{"formula": "MnIn(BF4)F2", "sg": "C2", "xc": "r²SCAN+U", "density-of-states mass of conduction electrons [mₑ]": 0.61, "effective density of states in the conduction band at 300 K [cm^-3]": 1.2e+19, "separation between the lowest conduction band and the next one of the same spin [eV]": 0.90, "energy of the opposite-spin conduction band minimum above the CBM [eV]": 0.03, "hole effective mass m_p* [mₑ]": 4.0, "hole DOS effective mass [mₑ]": 4.4}
{"formula": "BaAg2SnS4", "sg": "I222", "xc": "r2SCAN meta-GGA", "density-of-states mass of conduction electrons [mₑ]": 0.33, "effective density of states in the conduction band at 300 K [cm^-3]": 4.9e+18, "energy separation to the next conduction band [eV]": 1.55, "hole effective mass m_p* [mₑ]": 0.49, "hole DOS effective mass [mₑ]": 0.50, "N_V (300 K) [cm^-3]": 9e+18}
{"formula": "Ti2ON2", "sg": "P1, No. 1", "xc": "r2SCAN meta-GGA", "density-of-states mass of conduction electrons [mₑ]": 0.94, "effective density of states in the conduction band at 300 K [cm^-3]": 2.3e+19, "energy separation to the next conduction band [eV]": 0.60, "hole effective mass m_p* [mₑ]": 1.4, "hole DOS effective mass [mₑ]": 2.3, "N_V (300 K) [cm^-3]": 8.6e+19}
{"formula": "Rb2IrF6", "sg": "P-3m1, No. 164", "xc": "r2SCAN meta-GGA", "density-of-states mass of conduction electrons [mₑ]": 13, "effective density of states in the conduction band at 300 K [cm^-3]": 1.2e+21, "separation between the lowest conduction band and the next one of the same spin [eV]": 2.61, "hole effective mass m_p* [mₑ]": 18, "hole DOS effective mass [mₑ]": 19, "N_V (300 K) [cm^-3]": 2.1e+21}
{"formula": "MnFeV4O12", "sg": "C2, No. 5", "xc": "r²SCAN+U", "density-of-states mass of conduction electrons [mₑ]": 4.7, "effective density of states in the conduction band at 300 K [cm^-3]": 2.6e+20, "separation between the lowest conduction band and the next one of the same spin [eV]": 0.00, "energy of the opposite-spin conduction band minimum above the CBM [eV]": 0.08, "hole effective mass m_p* [mₑ]": 24, "hole DOS effective mass [mₑ]": 12}
{"formula": "RaFeO2Br", "sg": "Cmcm, No. 63", "xc": "r²SCAN+U", "density-of-states mass of conduction electrons [mₑ]": 4.0, "effective density of states in the conduction band at 300 K [cm^-3]": 2e+20, "separation between the lowest conduction band and the next one of the same spin [eV]": 0.06, "hole effective mass m_p* [mₑ]": 1.7, "hole DOS effective mass [mₑ]": 5.0, "N_V (300 K) [cm^-3]": 2.8e+20}
{"formula": "Bi2SeS2", "sg": "R-3m", "xc": "r²SCAN+rVV10", "density-of-states mass of conduction electrons [mₑ]": 0.54, "effective density of states in the conduction band at 300 K [cm^-3]": 9.9e+18, "energy separation to the next conduction band [eV]": 1.00, "hole effective mass m_p* [mₑ]": 0.89, "hole DOS effective mass [mₑ]": 1.1, "N_V (300 K) [cm^-3]": 3.1e+19}
{"formula": "SrZnOTe", "sg": "P63mc", "xc": "r2SCAN meta-GGA", "density-of-states mass of conduction electrons [mₑ]": 0.23, "effective density of states in the conduction band at 300 K [cm^-3]": 2.7e+18, "energy separation to the next conduction band [eV]": 0.46, "hole effective mass m_p* [mₑ]": 0.71, "hole DOS effective mass [mₑ]": 1.5, "N_V (300 K) [cm^-3]": 4.8e+19}
{"formula": "BaSi6N8", "sg": "Imm2", "xc": "r2SCAN meta-GGA", "density-of-states mass of conduction electrons [mₑ]": 2.0, "effective density of states in the conduction band at 300 K [cm^-3]": 7e+19, "energy separation to the next conduction band [eV]": 0.88, "hole effective mass m_p* [mₑ]": 1.8, "hole DOS effective mass [mₑ]": 4.0, "N_V (300 K) [cm^-3]": 2e+20}
{"formula": "Tm6UO12", "sg": "R-3, No. 148", "xc": "r2SCAN meta-GGA", "density-of-states mass of conduction electrons [mₑ]": 20, "effective density of states in the conduction band at 300 K [cm^-3]": 2.3e+21, "energy separation to the next conduction band [eV]": 0.73, "hole effective mass m_p* [mₑ]": 3.7, "hole DOS effective mass [mₑ]": 11, "N_V (300 K) [cm^-3]": 9.1e+20}
{"formula": "C20H20S4Sn", "sg": "I-4, No. 82", "xc": "r²SCAN+rVV10", "density-of-states mass of conduction electrons [mₑ]": 4.3, "effective density of states in the conduction band at 300 K [cm^-3]": 2.2e+20, "energy separation to the next conduction band [eV]": 0.03, "hole effective mass m_p* [mₑ]": 23, "hole DOS effective mass [mₑ]": 16, "N_V (300 K) [cm^-3]": 1.6e+21}
{"formula": "(C10H6)(C8H4N2)", "sg": "P-1, No. 2", "xc": "r²SCAN+rVV10", "density-of-states mass of conduction electrons [mₑ]": 8.3, "effective density of states in the conduction band at 300 K [cm^-3]": 6e+20, "energy separation to the next conduction band [eV]": 0.61, "hole effective mass m_p* [mₑ]": 5.2, "hole DOS effective mass [mₑ]": 7.8, "N_V (300 K) [cm^-3]": 5.5e+20}
{"formula": "defect chalcopyrite HgGa2Te4", "xc": "r²SCAN+rVV10", "density-of-states mass of conduction electrons [mₑ]": 0.25, "effective density of states in the conduction band at 300 K [cm^-3]": 3.1e+18, "energy separation to the next conduction band [eV]": 0.42, "hole effective mass m_p* [mₑ]": 0.46, "hole DOS effective mass [mₑ]": 0.96, "N_V (300 K) [cm^-3]": 2.3e+19}
{"formula": "NbV3(PO4)6", "sg": "P1, No. 1", "xc": "r²SCAN+U", "density-of-states mass of conduction electrons [mₑ]": 9.3, "effective density of states in the conduction band at 300 K [cm^-3]": 7.2e+20, "separation between the lowest conduction band and the next one of the same spin [eV]": 0.02, "energy of the opposite-spin conduction band minimum above the CBM [eV]": 0.22, "hole effective mass m_p* [mₑ]": 24, "hole DOS effective mass [mₑ]": 8.4}
{"formula": "BeNH", "sg": "P4/nmm, No. 129", "xc": "r²SCAN+rVV10", "density-of-states mass of conduction electrons [mₑ]": 0.52, "effective density of states in the conduction band at 300 K [cm^-3]": 9.3e+18, "energy separation to the next conduction band [eV]": 1.04, "hole effective mass m_p* [mₑ]": 1.3, "hole DOS effective mass [mₑ]": 2.7, "N_V (300 K) [cm^-3]": 1.1e+20}
{"formula": "K3Pm2DySe6", "sg": "C2/m, No. 12", "xc": "r²SCAN+rVV10", "density-of-states mass of conduction electrons [mₑ]": 1.4, "effective density of states in the conduction band at 300 K [cm^-3]": 3.9e+19, "energy separation to the next conduction band [eV]": 0.36, "hole effective mass m_p* [mₑ]": 0.71, "hole DOS effective mass [mₑ]": 1.4, "N_V (300 K) [cm^-3]": 3.9e+19}
{"formula": "Au3SbS3", "sg": "R3c, No. 161", "xc": "r2SCAN meta-GGA", "density-of-states mass of conduction electrons [mₑ]": 1.4, "effective density of states in the conduction band at 300 K [cm^-3]": 4.2e+19, "energy separation to the next conduction band [eV]": 0.32, "hole effective mass m_p* [mₑ]": 0.81, "hole DOS effective mass [mₑ]": 0.73, "N_V (300 K) [cm^-3]": 1.6e+19}
{"formula": "MnFeGaO4", "sg": "Imma, No. 74", "xc": "r²SCAN+U", "density-of-states mass of conduction electrons [mₑ]": 1.7, "effective density of states in the conduction band at 300 K [cm^-3]": 5.4e+19, "separation between the lowest conduction band and the next one of the same spin [eV]": 0.14, "energy of the opposite-spin conduction band minimum above the CBM [eV]": 1.15, "hole effective mass m_p* [mₑ]": 1.3, "hole DOS effective mass [mₑ]": 1.3}
{"formula": "Rb2YBiSe4", "sg": "P2/m", "xc": "r²SCAN+rVV10", "density-of-states mass of conduction electrons [mₑ]": 0.48, "effective density of states in the conduction band at 300 K [cm^-3]": 8.3e+18, "energy separation to the next conduction band [eV]": 0.61, "hole effective mass m_p* [mₑ]": 0.90, "hole DOS effective mass [mₑ]": 1.8, "N_V (300 K) [cm^-3]": 5.9e+19}
{"formula": "C12H10AgN3O5", "sg": "C2", "xc": "r²SCAN+rVV10", "density-of-states mass of conduction electrons [mₑ]": 8.6, "effective density of states in the conduction band at 300 K [cm^-3]": 6.3e+20, "energy separation to the next conduction band [eV]": 0.00, "hole effective mass m_p* [mₑ]": 7.6, "hole DOS effective mass [mₑ]": 7.9, "N_V (300 K) [cm^-3]": 5.6e+20}
{"formula": "CsPuF3", "sg": "C2/m, No. 12", "xc": "r2SCAN meta-GGA", "density-of-states mass of conduction electrons [mₑ]": 11, "effective density of states in the conduction band at 300 K [cm^-3]": 9.6e+20, "separation between the lowest conduction band and the next one of the same spin [eV]": 0.00, "hole effective mass m_p* [mₑ]": 6.6, "hole DOS effective mass [mₑ]": 8.7, "N_V (300 K) [cm^-3]": 6.4e+20}
{"formula": "Ba2BN2Br", "sg": "R-3m, No. 166", "xc": "r²SCAN+rVV10", "density-of-states mass of conduction electrons [mₑ]": 0.41, "effective density of states in the conduction band at 300 K [cm^-3]": 6.5e+18, "energy separation to the next conduction band [eV]": 1.28, "hole effective mass m_p* [mₑ]": 4.9, "hole DOS effective mass [mₑ]": 11, "N_V (300 K) [cm^-3]": 9.4e+20}
{"formula": "Pb4VO5(BO3)", "sg": "P2_1/c, No. 14", "xc": "r2SCAN meta-GGA", "density-of-states mass of conduction electrons [mₑ]": 7.7, "effective density of states in the conduction band at 300 K [cm^-3]": 5.3e+20, "energy separation to the next conduction band [eV]": 0.00, "hole effective mass m_p* [mₑ]": 3.7, "hole DOS effective mass [mₑ]": 4.9, "N_V (300 K) [cm^-3]": 2.7e+20}
{"formula": "PuPoO4", "sg": "I4_1/amd, No. 141", "xc": "r2SCAN meta-GGA", "density-of-states mass of conduction electrons [mₑ]": 17, "effective density of states in the conduction band at 300 K [cm^-3]": 1.7e+21, "separation between the lowest conduction band and the next one of the same spin [eV]": 0.11, "hole effective mass m_p* [mₑ]": 4.6, "hole DOS effective mass [mₑ]": 8.1, "N_V (300 K) [cm^-3]": 5.8e+20}
{"formula": "K2HfSnS4", "sg": "P2/m, No. 10", "xc": "r²SCAN+rVV10", "density-of-states mass of conduction electrons [mₑ]": 1.5, "effective density of states in the conduction band at 300 K [cm^-3]": 4.4e+19, "energy separation to the next conduction band [eV]": 1.49, "hole effective mass m_p* [mₑ]": 0.35, "hole DOS effective mass [mₑ]": 0.48, "N_V (300 K) [cm^-3]": 8.3e+18}
{"formula": "TiTaSbO6", "sg": "P-1", "xc": "r2SCAN meta-GGA", "density-of-states mass of conduction electrons [mₑ]": 8.7, "effective density of states in the conduction band at 300 K [cm^-3]": 6.5e+20, "energy separation to the next conduction band [eV]": 0.01, "hole effective mass m_p* [mₑ]": 1.3, "hole DOS effective mass [mₑ]": 2.7, "N_V (300 K) [cm^-3]": 1.1e+20}
{"formula": "Cm(BF4)3", "sg": "P63/m", "xc": "r2SCAN meta-GGA", "density-of-states mass of conduction electrons [mₑ]": 27, "effective density of states in the conduction band at 300 K [cm^-3]": 3.6e+21, "separation between the lowest conduction band and the next one of the same spin [eV]": 0.00, "energy of the opposite-spin conduction band minimum above the CBM [eV]": 2.86, "hole DOS effective mass [mₑ]": 38, "N_V (300 K) [cm^-3]": 5.9e+21}
{"formula": "C7H8ClN3O4", "sg": "Cc, No. 9", "xc": "r²SCAN+rVV10", "density-of-states mass of conduction electrons [mₑ]": 5.7, "effective density of states in the conduction band at 300 K [cm^-3]": 3.5e+20, "energy separation to the next conduction band [eV]": 0.00, "hole effective mass m_p* [mₑ]": 4.6, "hole DOS effective mass [mₑ]": 11, "N_V (300 K) [cm^-3]": 9e+20}
{"formula": "Y2FeNpO8", "sg": "Cmmm, No. 65", "xc": "r²SCAN+U", "density-of-states mass of conduction electrons [mₑ]": 24, "effective density of states in the conduction band at 300 K [cm^-3]": 2.9e+21, "separation between the lowest conduction band and the next one of the same spin [eV]": 0.04, "hole effective mass m_p* [mₑ]": 3.1, "hole DOS effective mass [mₑ]": 3.7, "N_V (300 K) [cm^-3]": 1.8e+20}
{"formula": "YInSnBr6", "sg": "P312, No. 149", "xc": "r²SCAN+rVV10", "density-of-states mass of conduction electrons [mₑ]": 3.1, "effective density of states in the conduction band at 300 K [cm^-3]": 1.4e+20, "energy separation to the next conduction band [eV]": 0.00, "hole effective mass m_p* [mₑ]": 1.2, "hole DOS effective mass [mₑ]": 1.4, "N_V (300 K) [cm^-3]": 4.3e+19}
{"formula": "C18H12Cl4", "sg": "P2_1/c, No. 14", "xc": "r²SCAN+rVV10", "density-of-states mass of conduction electrons [mₑ]": 3.6, "effective density of states in the conduction band at 300 K [cm^-3]": 1.7e+20, "energy separation to the next conduction band [eV]": 0.00, "hole effective mass m_p* [mₑ]": 7.1, "hole DOS effective mass [mₑ]": 5.9, "N_V (300 K) [cm^-3]": 3.6e+20}
{"formula": "ordered Ba0.25Ca0.75Se", "sg": "P4/mmm, No. 123", "xc": "r²SCAN+rVV10", "density-of-states mass of conduction electrons [mₑ]": 0.62, "effective density of states in the conduction band at 300 K [cm^-3]": 1.2e+19, "energy separation to the next conduction band [eV]": 0.00, "hole effective mass m_p* [mₑ]": 0.64, "hole DOS effective mass [mₑ]": 1.4, "N_V (300 K) [cm^-3]": 4.1e+19}